In4BP2As3 [R3m] by PET-OMAD-S (machine-learned potential) → average volume per atom 24 Å³/atom
Cs2La2OSe3 [P3m1] by PBEsol (remark: doubtful: the cell is unstable against strain in DFT) → elastic constant C11 42.66 GPa, elastic constant C12 55.80 GPa, elastic constant C13 21.77 GPa, elastic constant C33 67.92 GPa, elastic constant C44 16.09 GPa
BaYSe2F [P4/mmm] by GLLB-SC → theoretical minimum direct energy gap 3.596 eV
CoIr2W [Amm2, No. 38] by SCAN → electronic density of states near the Fermi level (within about 0.2 eV) 0.437 states/eV per atom, spin polarisation of the electronic states near the Fermi level 22.65 %, maximum site-projected spin moment 1.529 μB
Zn2Cd4MgTe7 [Imm2, No. 44], under uniaxial strain of -2% in the [100] direction by r²SCAN → longest Zn bond length in the first coordination shell 2.688 Å, mean lateral strain ε_lat 0.622 %
CrCaF6 [R-3, No. 148] by BEEF-vdW → magnetic moment per atom 0.2 μB per atom
tetraphosphorus nonasulfide (P4S9) [P2_1/c, No. 14] by rVV10 (remark: doubtful: the k-points may have missed a band edge, or a crossing of bands) → average electron effective mass 1.58 mₑ
Cu8Ag3 [C2/m] by r²SCAN → electronic density of states near the Fermi level (within about 0.4 eV) 0.278 states/eV per atom
Nb2La5O12 [C2/m, No. 12], under uniaxial strain of +2.25% in the [100] direction by HSE06 → electronic density of states near the Fermi level (within about 0.4 eV) 0.074 states/eV per atom
arsenous chloride (AsCl3) [R-3, No. 148] by DSH → theoretical minimum direct energy gap 7.014 eV
Ga2PbSe2Te2 [Cccm, No. 66] by HISS (remark: without LO-TO splitting) → highest optical phonon frequency at Γ 277 cm-1
chalcopyrite magnesium silicon diphosphide, under uniaxial strain of -1.5% in the [110] direction by r²SCAN → average electron effective mass 0.34 mₑ
IrFe5 [Amm2, No. 38] by HSEsol (remark: doubtful) → maximum site-projected spin moment 3.031 μB
Cr2Ta5 [R-3m, No. 166], (0001) biaxial strain, ε = +0.75% by r²SCAN → unit-cell edge length a 4.562 Å, c-axis length 18.99 Å, theoretical density 14.68 g/cm^3, mean NN distance 2.617 Å, shortest Ta–neighbor distance in the first coordination shell 2.584 Å, longest Ta bond length in the first coordination shell 3.215 Å
TlY2RbSe4 [P-6m2, No. 187], (11-20) biaxial strain, ε = +2% by MACE-MPA-0 (machine-learned potential) → average volume per atom 32 Å³/atom
Ni4Mo [R-3m, No. 166] by MACE-MPA-0 (machine-learned potential) → polycrystalline shear modulus in the Voigt-Reuss-Hill approximation 76.29 GPa, isotropic Young's modulus in the Voigt–Reuss–Hill (VRH) scheme 204.7 GPa, elastic constant C11 330.0 GPa, elastic constant C12 181.5 GPa, elastic constant C13 134.6 GPa, elastic constant C33 378.2 GPa [experiment: Ni0.8Mo0.2 (alloy, Fm-3m): Young's modulus 189 GPa (film, electrodeposited, 29 wt% Mo, about 6 nm grains, nanoindentation)]